Simulation summary

Q: What does r²SCAN+rVV10 give for the (100) facet of CdIn5O8 (F-43m, cubic)?
A: The E_vac − EF is 4.04 eV.

Q: What does DFT (r2SCAN) give for the (111) facet of Ba4Ge2LiN5O (P-1, triclinic)?
A: The ionisation energy is 2.22 eV.

Q: What does hybrid DFT (HSE06) give for BH2N (Pmma, orthorhombic)?
A: The calculated minimum direct band gap is 4.15 eV.

Q: What does r²SCAN+rVV10 give for LaRh4Sb9Sn3 (R3, rhombohedral)?
A: The magnetic moment is 0.00 Bohr magnetons per atom.

Q: What does DFT (r2SCAN) give for O12Rb4Si5 (P4_2/n, tetragonal)?
A: The K0 is 20 GPa.

Task: estimate the r²SCAN+U result for the (100) surface of Mn4B6O13 (I-43m).
Answer: γ_surf 1.71 J/m2

Task: estimate the DFT (r2SCAN) result for C7Ti3W4 (R-3m, rhombohedral).
Answer: K0 342 GPa

Q: What does DFT (r2SCAN) give for O22Si4Sr4Ti5 (C2/m, monoclinic)?
A: The mass per unit volume is 4.11 g/cm3, the formation energy with respect to competing phases is -8 meV atom⁻¹ and the crystal binding energy relative to isolated atoms is 6.51 eV per atom.

Q: What does r²SCANh give for Hg3O12SrTi4 (R3, rhombohedral) (remark: without LO-TO splitting)?
A: The highest phonon wavenumber at q = 0 (without LO–TO splitting) is 760 1/cm.

Task: estimate the r²SCAN+rVV10 result for AsP3Pb4 (P-1, triclinic).
Answer: average volume per atom 29.3 Å³/atom

Q: What does DFT (r2SCAN) give for Bi2O12Sr2Ti3Zn (Pc, monoclinic)?
A: The ΔHf is -2.69 eV per atom.

Task: estimate the hybrid DFT (HSE06) result for BiO16Sb7Zn4 (Pm, monoclinic).
Answer: calculated minimum direct band gap 3.45 eV

Q: What does DFT (r2SCAN) give for the (001) surface of ScTi4C4O (P4/nmm)?
A: The E_vac − EF is 1.29 eV.

Task: estimate the phonons alone in r²SCAN, at 300 K result for InLa5S4 (I4/m, tetragonal).
Answer: electron λ_mfp (300 K, r2SCAN) 7.0 nm

Task: estimate the r²SCAN with the gap of HSE06, with independent particles result for MgHf2CoNi2Sb3 (P3m1) (gap: HSE06, wavelength: 365, period: 100, width: 30, height: 200).
Answer: Re(ñ) of the film at 365 nm 3.90 and 365 nm k value of the film 2.43

Task: estimate the r²SCAN+rVV10 result for orthorhombic BiSbSe3 (Pnma).
Answer: mass per unit volume 6.73 g/cm3, formation energy with respect to competing phases 5 meV atom⁻¹ and crystal binding energy relative to isolated atoms 3.05 eV per atom